First-principles data

When a (110)-oriented surface of cubic Cu1 Ru1 Zn2 [Fm-3m] (6.2 Å thick layer) is calculated with N12 (remark: doubtful: the average over energy may be far from the value at the Fermi level itself, and can even change the other way), the density of states within about 0.2 eV of the Fermi level is 0.700 states/eV per atom. We ran DFT (PBEsol) on a (10-10)-oriented surface of NiAs-type niobium(II) sulfide (11.3 Å thick layer) and found that its work function is 4.19 eV.